DFT results

With PBE0, we obtain for AuI2K5O2 (#55) (at p = 2 GPa) a calculated band-gap energy of 4.51 eV.
Calculations on Hf2KLaO6 (#123) with MACE-MPA-0 (machine-learned potential) yield a B0 of 172 GPa.
Calculations on zincblende GeSi (+2% uniaxial deformation along [111], cell otherwise fixed) with GFN1-xTB (tight binding) yield a lowest zone-center optical phonon frequency (negative if imaginary) of 312.9 1/cm.
Calculations on Ge7Si (Pmm2) (+1.5% biaxial strain in the (100) plane) with DFT (PBEsol) yield an average volume per atom of 23.1 Å3/atom.